With ωB97M(2)//ωB97M-V, we obtain for the gas-phase reaction GaH2(tBu) → GaH + isobutane (remark: not checked against measurements) an activation enthalpy at 298 K (one step) of 232.4 kJ/mol. With r2SCAN+rVV10, we obtain for a substrate-free Hf₀.₅Zr₀.₅O₂ film with a thickness of 5 cation layers, cut parallel to the (111) plane of the polar Pca21 crystal (polar axis c, Hf and Zr in alternate planes, at -1.5% biaxial strain, with 1 × (OH⁻ added on the positive face and H⁺ added on the negative face) per 44 Å² cell) (remark: not checked against measurements) a mean bond length of O bound to 2 cations (at the polarization's positive face) of 2.03 Å, a mean Bader charge of O bound to 2 cations (at the polarization's positive face) of -1.29 e, a mean bond length of O bound to 3 cations (at the polarization's positive face) of 2.15 Å, a mean Bader charge of O bound to 3 cations (at the polarization's positive face) of -1.32 e, a mean bond length of O bound to 4 cations (at the polarization's positive face) of 2.17 Å and a mean Bader charge of O bound to 4 cations (at the polarization's positive face) of -1.34 e. Calculations on an O atom (bonded to 1 In and 2 Ga; 2.69 Å from the defect) at interstitial H (charge -1; as a hydroxyl; nearest metals Ga at 2.3 Å, Zn at 2.3 Å, In at 2.6 Å, Ga at 2.8 Å and Ga at 3.0 Å) in In-Ga-Zn oxide (amorphous, 1:2:1 metal atomic ratio) with HSE06 on r2SCAN geometries (remark: such values missed their lab check; a learned potential made the glass; it may ionize in a larger cell; metals trap two of the electrons, and in HSE06 such forms are almost never as stable as charge +1) yield a quadrupole coupling C_Q of ¹⁷O of 4.33 MHz. With r2SCAN+rVV10, we obtain for clean In₀.₅Ga₀.₅As(110) with adsorbed CO (adsorbed without dissociation, 0.69/nm²) (remark: the alloy is an ordered stand-in) a shortest bond from adsorbate C to surface Ga of 2.19 Å and a largest change in C-O bond length on adsorption of 0.000 Å.